amorphous In-Ga-Zn-O (In:Ga:Zn = 1:3:2), In atom (bonded to 6 O at 2.10 to 2.38 Å), undefected host, quenched structure no. 8 by r2SCAN (remark: such values missed their lab check, which had only other elements; a learned potential made the glass) -> indium-115 quadrupolar coupling C_Q -148 MHz, EFG asymmetry parameter η 0.25
amorphous In-Zn oxide (In:Zn = 2:1), In atom (bonded to 5 O; 2.88 Å from the defect) at an O vacancy holding two H (charge +2; as one H on metal and a hydroxyl; the missing O was bonded to 2 In and 2 Zn; nearest metals Zn at 2.2 Å, In at 2.2 Å, Zn at 2.3 Å, In at 2.6 Å and In at 2.9 Å) by r2SCAN (remark: such values missed their lab check, which had only other elements; a learned potential made the glass; includes a lasting rearrangement of the glass) -> indium-115 quadrupolar coupling C_Q -295 MHz, EFG asymmetry parameter η 0.89
amorphous InGaZnO₄ with a low mass density of 5.24 g cm⁻³, In atom (bonded to 5 O; to 6 O without the defect; 2.87 Å from the defect) at an O vacancy with one H 3.9 Å away (charge -1; as H on metal; the missing O was bonded to 2 In and 1 Ga; the metals nearest to the vacant site are In at 1.6 Å, In at 2.0 Å, In at 2.9 Å, In at 3.5 Å and Ga at 3.5 Å) by HSE06 on r2SCAN geometries (remark: such values missed their lab check, which had only other elements; a learned potential made the glass; metals trap two of the electrons, and in HSE06 such forms are almost never as stable as charge +1) -> indium-115 quadrupolar coupling C_Q 428 MHz
amorphous In-Ga-Zn-O (In:Ga:Zn = 3:1:1), In atom (bonded to 6 O at 2.12 to 2.34 Å), undefected host, quenched structure no. 5 by r2SCAN (remark: such values missed their lab check, which had only other elements; a learned potential made the glass) -> indium-115 quadrupolar coupling C_Q -110 MHz, EFG asymmetry parameter η 0.20
a-In₂O₃, In atom (bonded to 5 O at 2.06 to 2.23 Å), undefected host, quenched structure no. 5 by HSE06 on r2SCAN geometries (remark: such values missed their lab check, which had only other elements; a learned potential made the glass) -> indium-115 quadrupolar coupling C_Q -271 MHz
amorphous In-Zn oxide (In:Zn = 5:1), In atom (bonded to 6 O; 2.57 Å from the defect) at an O vacancy (charge +2; the missing O was bonded to 4 In; nearest metals In at 2.4 Å, In at 2.4 Å, In at 2.5 Å, In at 2.6 Å and Zn at 3.7 Å) by HSE06 on r2SCAN geometries (remark: such values missed their lab check, which had only other elements; a learned potential made the glass) -> indium-115 quadrupolar coupling C_Q -166 MHz
amorphous In-Ga-Zn-O (In:Ga:Zn = 10:1:1), In atom (bonded to 5 O; 2.82 Å from the defect) at an O vacancy (charge 0; the missing O was bonded to 3 In and 1 Ga; nearest metals Ga at 1.5 Å, In at 2.2 Å, In at 2.2 Å, In at 2.8 Å and In at 3.6 Å) by r2SCAN (remark: such values missed their lab check, which had only other elements; a learned potential made the glass; the structure isn't a minimum in HSE06; includes a lasting rearrangement of the glass; the sign means little, as η is near 1) -> indium-115 quadrupolar coupling C_Q 198 MHz, EFG asymmetry parameter η 0.98
amorphous In-Ga-Zn-O (In:Ga:Zn = 5:1:3), In atom (bonded to 6 O; to 5 O without the defect; 3.09 Å from the defect) at interstitial H (charge -1; as a hydroxyl; nearest metals Zn at 2.3 Å, In at 2.6 Å, Ga at 2.8 Å, In at 2.9 Å and Zn at 3.0 Å) by r2SCAN (remark: such values missed their lab check, which had only other elements; a learned potential made the glass; it may ionize in a larger cell; metals trap two of the electrons, and in HSE06 such forms are almost never as stable as charge +1) -> indium-115 quadrupolar coupling C_Q -168 MHz, EFG asymmetry parameter η 0.55
amorphous In-Ga mixed oxide with a molar In-to-Ga ratio of 1:1, In atom (neighbours O at 2.05, 2.14, 2.20 and 2.42 Å; H at 1.74 Å; nearest metal Ga at 3.24 Å; 1.74 Å from the defect) at an O vacancy with one H 2.1 Å away (charge -1; as H on metal; the missing O was bonded to 2 In and 1 Ga; the metals nearest to the vacant site are Ga at 1.6 Å, In at 2.0 Å, In at 2.2 Å, In at 3.7 Å and Ga at 3.7 Å) by HSE06 on r2SCAN geometries (remark: such values missed their lab check, which had only other elements; a learned potential made the glass; it may ionize in a larger cell; metals trap two of the electrons, and in HSE06 such forms are almost never as stable as charge +1) -> indium-115 quadrupolar coupling C_Q -451 MHz, EFG asymmetry parameter η 0.27
amorphous In-Ga oxide (In:Ga = 2:1), In atom (bonded to 4 O; 3.56 Å from the defect) at an O vacancy with one H 2.6 Å away (charge -1; as H on metal; the missing O was bonded to 3 In and 1 Ga; the metals nearest to the vacant site are In at 1.7 Å, Ga at 2.2 Å, In at 2.2 Å, Ga at 2.5 Å and Ga at 3.5 Å) by r2SCAN (remark: such values missed their lab check, which had only other elements; a learned potential made the glass; metals trap two of the electrons, and in HSE06 such forms are almost never as stable as charge +1) -> indium-115 quadrupolar coupling C_Q 93 MHz, EFG asymmetry parameter η 0.87
amorphous In-Ga oxide (In:Ga = 3:1), In atom (neighbours O at 2.09, 2.14, 2.21, 2.24 and 2.28 Å; H at 1.84 Å; nearest metal Ga at 3.09 Å; 1.84 Å from the defect) at an O vacancy holding two H (charge 0; as two H on metals; the missing O was bonded to 3 In and 1 Ga; nearest metals In at 2.1 Å, Ga at 2.2 Å, In at 2.3 Å, In at 2.4 Å and In at 3.3 Å) by r2SCAN (remark: such values missed their lab check, which had only other elements; a learned potential made the glass) -> indium-115 quadrupolar coupling C_Q -139 MHz, EFG asymmetry parameter η 0.38
amorphous In-Ga-Zn-O (In:Ga:Zn = 3:2:1), In atom (bonded to 5 O; 3.19 Å from the defect) at interstitial H (charge -1; as a hydroxyl; nearest metals Ga at 2.3 Å, Zn at 2.6 Å, In at 2.7 Å, Ga at 2.7 Å and Ga at 3.0 Å) by HSE06 on r2SCAN geometries (remark: such values missed their lab check, which had only other elements; a learned potential made the glass; it may ionize in a larger cell; metals trap two of the electrons, and in HSE06 such forms are almost never as stable as charge +1) -> indium-115 quadrupolar coupling C_Q -138 MHz